Calculated properties

GaP (No. 216), in tension along [100], other stresses relaxed / DFT-PBEsol / true tensile stress (at 1% tensile strain): 0.98 GPa / true tensile stress (at 2.5% tensile strain): 2.52 GPa / true tensile stress (at 5% tensile strain): 5.17 GPa / true tensile stress (at 7.5% tensile strain): 7.95 GPa / true tensile stress (at 10% tensile strain): 10.7 GPa / true tensile stress (at 12.5% tensile strain): 13.4 GPa
MgO (Fm-3m), in tension along [110], other stresses relaxed / DFT-PBEsol (remark: past the first instability in r2SCAN) / true tensile stress (at 17.5% tensile strain): 29.8 GPa / true tensile stress (at 20% tensile strain): 31.1 GPa / true tensile stress (at 22.5% tensile strain): 32.0 GPa / true tensile stress (at 25% tensile strain): 32.5 GPa / true tensile stress (at 27.5% tensile strain): 32.6 GPa / true tensile stress (at 30% tensile strain): 32.4 GPa
TaAl3 (I4/mmm), D022 structure, in tension along [001], other stresses relaxed / DFT-r2SCAN / true tensile stress (at 1% tensile strain): 2.80 GPa / true tensile stress (at 2.5% tensile strain): 6.78 GPa / true tensile stress (at 5% tensile strain): 12.8 GPa / true tensile stress (at 7.5% tensile strain): 18.1 GPa / true tensile stress (at 10% tensile strain): 22.6 GPa / true tensile stress (at 12.5% tensile strain): 26.2 GPa
WSi2 (No. 139), C11b structure, under a constant hydrostatic tension of 2 GPa, in tension along [001], other stresses relaxed, stress and strain counted from the hydrostatic state / DFT-PBEsol / true tensile stress (at 1% tensile strain): 4.90 GPa / true tensile stress (at 2.5% tensile strain): 11.4 GPa / true tensile stress (at 5% tensile strain): 20.0 GPa / true tensile stress (at 7.5% tensile strain): 26.5 GPa
Mo (No. 229), in uniaxial strain normal to (100), lateral lattice held / RPBE (remark: past the first instability in r2SCAN) / true tensile stress (at 12% tensile strain): 34.9 GPa / true tensile stress (at 15% tensile strain): 38.6 GPa / true tensile stress (at 18% tensile strain): 40.5 GPa / true tensile stress (at 21% tensile strain): 41.2 GPa / true tensile stress (at 24% tensile strain): 41.4 GPa / true tensile stress (at 27% tensile strain): 41.3 GPa
Si (No. 227), ordered alloy with B substituting for 1 of 8 Si atoms, neutral Si7B cell of symmetry P-43m, in tension along [111], other stresses relaxed / DFT-PBEsol / true tensile stress (at 15% tensile strain): 20.8 GPa / true tensile stress (at 17.5% tensile strain): 22.8 GPa / true tensile stress (at 19.2% tensile strain): 23.2 GPa / true tensile stress (at 20% tensile strain): 23.1 GPa / true tensile stress (at 21.2% tensile strain): 22.5 GPa
Ir (No. 225), under a constant hydrostatic pressure of 8 GPa, in tension along [111], other stresses relaxed, stress and strain counted from the hydrostatic state / RPBE / true tensile stress (at 1% tensile strain): 6.30 GPa / true tensile stress (at 2.5% tensile strain): 14.9 GPa / true tensile stress (at 5% tensile strain): 27.0 GPa / true tensile stress (at 7.5% tensile strain): 36.6 GPa
Ga2O3 (No. 12), β-gallia-type structure, axes b < c < a, β = 104°, in uniaxial strain normal to (100), lateral lattice held / DFT-PBEsol / true tensile stress (at 1.2% tensile strain): 2.48 GPa / true tensile stress (at 3% tensile strain): 6.00 GPa / true tensile stress (at 6% tensile strain): 10.9 GPa / true tensile stress (at 7.5% tensile strain): 12.7 GPa
SiO2 (P3121), α-quartz structure, in uniaxial strain normal to (10-10), lateral lattice held / RPBE / true tensile stress (at 21% tensile strain): 34.6 GPa / true tensile stress (at 24% tensile strain): 38.2 GPa / true tensile stress (at 27% tensile strain): 41.4 GPa / true tensile stress (at 30% tensile strain): 43.3 GPa / true tensile stress (at 30.8% tensile strain): 43.4 GPa
Al (Fm-3m), under a constant hydrostatic pressure of 8 GPa, in tension along [111], other stresses relaxed, stress and strain counted from the hydrostatic state / DFT-r2SCAN / true tensile stress (at 15% tensile strain): 16.7 GPa / true tensile stress (at 17.5% tensile strain): 18.0 GPa
RuAl (Pm-3m), under a constant hydrostatic pressure of 8 GPa, in tension along [111], other stresses relaxed, stress and strain counted from the hydrostatic state / DFT-r2SCAN (remark: run without spin, though a magnetic state lies lower at the highest stress) / true tensile stress (at 1% tensile strain): 3.57 GPa / true tensile stress (at 2.5% tensile strain): 8.34 GPa / true tensile stress (at 5% tensile strain): 15.0 GPa / true tensile stress (at 7.5% tensile strain): 20.1 GPa / true tensile stress (at 10% tensile strain): 23.9 GPa / true tensile stress (at 12.5% tensile strain): 26.4 GPa
TiN (No. 225), in tension along [110], other stresses relaxed / DFT-PBEsol (remark: past the first instability in r2SCAN) / true tensile stress (at 30% tensile strain): 58.1 GPa / true tensile stress (at 32.5% tensile strain): 58.6 GPa / true tensile stress (at 35% tensile strain): 58.9 GPa / true tensile stress (at 37.5% tensile strain): 58.7 GPa / true tensile stress (at 40% tensile strain): 58.2 GPa / true tensile stress (at 42.5% tensile strain): 57.3 GPa
GaN (No. 186), ordered alloy with Al substituting for 1 of 2 Ga atoms, wurtzite structure, neutral GaAlN2 cell of symmetry P3m1, Al fills whole (0001) planes, in tension along [0001], other stresses relaxed / DFT-PBEsol / true tensile stress (at 1% tensile strain): 3.44 GPa / true tensile stress (at 2.5% tensile strain): 8.61 GPa / true tensile stress (at 5% tensile strain): 17.1 GPa / true tensile stress (at 7.5% tensile strain): 24.7 GPa / true tensile stress (at 10% tensile strain): 31.2 GPa / true tensile stress (at 12.5% tensile strain): 35.7 GPa
MoSi2 (I4/mmm), C11b structure, under a constant hydrostatic tension of 2 GPa, in tension along [001], other stresses relaxed, stress and strain counted from the hydrostatic state / DFT-PBEsol / true tensile stress (at 1% tensile strain): 4.56 GPa / true tensile stress (at 2.5% tensile strain): 10.7 GPa / true tensile stress (at 5% tensile strain): 19.0 GPa / true tensile stress (at 7.5% tensile strain): 24.9 GPa
GaAs (No. 216), in uniaxial strain normal to (100), lateral lattice held / RPBE / true tensile stress (at 36% tensile strain): 15.2 GPa / true tensile stress (at 39% tensile strain): 15.0 GPa / true tensile stress (at 42% tensile strain): 14.7 GPa
NiSi (Pnma), MnP-type structure, axes b < a < c, in tension along [001], other stresses relaxed / DFT-PBEsol (remark: not well converged with the k-mesh, so an early peak may not be real) / true tensile stress (at 1% tensile strain): 1.37 GPa / true tensile stress (at 2.5% tensile strain): 3.22 GPa / true tensile stress (at 3.8% tensile strain): 4.83 GPa / true tensile stress (at 4.4% tensile strain): 5.66 GPa / true tensile stress (at 5% tensile strain): 6.27 GPa / true tensile stress (at 5.6% tensile strain): 6.06 GPa
Ru (No. 194), under a constant hydrostatic tension of 2 GPa, in tension along [0001], other stresses relaxed, stress and strain counted from the hydrostatic state / RPBE / true tensile stress (at 1% tensile strain): 5.00 GPa / true tensile stress (at 2.5% tensile strain): 12.0 GPa / true tensile stress (at 5% tensile strain): 22.3 GPa
Co (P63/mmc), under a constant hydrostatic pressure of 8 GPa, in tension along [2-1-10], other stresses relaxed, stress and strain counted from the hydrostatic state / RPBE / true tensile stress (at 10% tensile strain): 9.61 GPa
SiC (No. 216), in tension along [100], other stresses relaxed / DFT-PBEsol / true tensile stress (at 30% tensile strain): 90.7 GPa / true tensile stress (at 32.5% tensile strain): 92.2 GPa / true tensile stress (at 35% tensile strain): 91.7 GPa / true tensile stress (at 37.5% tensile strain): 89.7 GPa
Cu (No. 225), under a constant hydrostatic pressure of 8 GPa, in tension along [111], other stresses relaxed, stress and strain counted from the hydrostatic state / RPBE / true tensile stress (at 1% tensile strain): 2.24 GPa / true tensile stress (at 2.5% tensile strain): 5.40 GPa / true tensile stress (at 5% tensile strain): 10.2 GPa / true tensile stress (at 7.5% tensile strain): 14.4 GPa / true tensile stress (at 10% tensile strain): 17.8 GPa
NiAl (No. 221), under a constant hydrostatic tension of 2 GPa, in tension along [111], other stresses relaxed, stress and strain counted from the hydrostatic state / DFT-r2SCAN (remark: past the first instability in r2SCAN) / true tensile stress (at 12.5% tensile strain): 21.8 GPa / true tensile stress (at 15% tensile strain): 23.0 GPa / true tensile stress (at 17.5% tensile strain): 23.7 GPa / true tensile stress (at 20% tensile strain): 24.2 GPa / true tensile stress (at 22.5% tensile strain): 24.5 GPa / true tensile stress (at 25% tensile strain): 24.5 GPa
C (No. 227), in tension along [211], other stresses relaxed / DFT-r2SCAN / true tensile stress (at 15% tensile strain): 90.0 GPa
Al2O3 (No. 167), corundum-type structure, in tension along [10-11], other stresses relaxed / RPBE / true tensile stress (at 15% tensile strain): 23.2 GPa
Ta (Im-3m), in uniaxial strain normal to (100), lateral lattice held / DFT-r2SCAN / true tensile stress (at 1.2% tensile strain): 3.11 GPa / true tensile stress (at 3% tensile strain): 7.47 GPa / true tensile stress (at 6% tensile strain): 13.8 GPa / true tensile stress (at 9% tensile strain): 18.6 GPa / true tensile stress (at 12% tensile strain): 22.5 GPa / true tensile stress (at 15% tensile strain): 25.7 GPa
Rh (No. 225), in tension along [111], other stresses relaxed / DFT-PBEsol (remark: past the first instability in r2SCAN) / true tensile stress (at 25% tensile strain): 42.2 GPa / true tensile stress (at 27.5% tensile strain): 40.9 GPa
InP (No. 216), in tension along [100], other stresses relaxed / RPBE / true tensile stress (at 30% tensile strain): 15.8 GPa / true tensile stress (at 32.5% tensile strain): 16.1 GPa / true tensile stress (at 35% tensile strain): 16.2 GPa / true tensile stress (at 37.5% tensile strain): 15.9 GPa / true tensile stress (at 40% tensile strain): 15.4 GPa
TiSi2 (Fddd), C54 structure, axes b < a < c, in tension along [010], other stresses relaxed / RPBE / true tensile stress (at 1% tensile strain): 2.78 GPa / true tensile stress (at 2.5% tensile strain): 6.58 GPa / true tensile stress (at 5% tensile strain): 12.0 GPa / true tensile stress (at 7.5% tensile strain): 16.3 GPa / true tensile stress (at 10% tensile strain): 19.9 GPa / true tensile stress (at 12.5% tensile strain): 22.6 GPa
Ge (No. 227), under a constant hydrostatic tension of 2 GPa, in tension along [100], other stresses relaxed, stress and strain counted from the hydrostatic state / DFT-PBEsol / true tensile stress (at 1% tensile strain): 0.89 GPa / true tensile stress (at 2.5% tensile strain): 2.18 GPa / true tensile stress (at 5% tensile strain): 4.32 GPa / true tensile stress (at 7.5% tensile strain): 6.39 GPa / true tensile stress (at 10% tensile strain): 8.28 GPa / true tensile stress (at 12.5% tensile strain): 9.85 GPa
CoAl (No. 221), in tension along [111], other stresses relaxed / DFT-PBEsol / true tensile stress (at 30% tensile strain): 29.1 GPa / true tensile stress (at 32.5% tensile strain): 28.5 GPa
CeO2 (No. 225), fluorite-type structure, in tension along [110], other stresses relaxed / DFT-r2SCAN / true tensile stress (at 1% tensile strain): 1.67 GPa / true tensile stress (at 2.5% tensile strain): 3.94 GPa / true tensile stress (at 5% tensile strain): 7.19 GPa / true tensile stress (at 7.5% tensile strain): 9.99 GPa / true tensile stress (at 10% tensile strain): 12.3 GPa / true tensile stress (at 12.5% tensile strain): 14.2 GPa
AlN (No. 186), wurtzite structure, under a constant hydrostatic pressure of 8 GPa, in tension along [2-1-10], other stresses relaxed, stress and strain counted from the hydrostatic state / DFT-r2SCAN / true tensile stress (at 13.8% tensile strain): 32.4 GPa / true tensile stress (at 14.4% tensile strain): 32.6 GPa / true tensile stress (at 14.7% tensile strain): 32.4 GPa
TaN (No. 187), WC-type structure, under a constant hydrostatic pressure of 4 GPa, in tension along [2-1-10], other stresses relaxed, stress and strain counted from the hydrostatic state / DFT-PBEsol / true tensile stress (at 1% tensile strain): 5.80 GPa / true tensile stress (at 2.5% tensile strain): 14.1 GPa / true tensile stress (at 5% tensile strain): 26.6 GPa / true tensile stress (at 7.5% tensile strain): 37.0 GPa / true tensile stress (at 10% tensile strain): 45.7 GPa / true tensile stress (at 12.5% tensile strain): 52.7 GPa